formula & space group & system & functional & formation energy [eV] \\
\hline
MgCd$_3$Zn$_2$S$_6$ & No. 1 & $\mathrm{S_{Cd}}^{0}$ (site 3 of 3), 24-site supercell, all Δμ = 0 relative to the elemental phases & GGA-PBE & 3.66 \\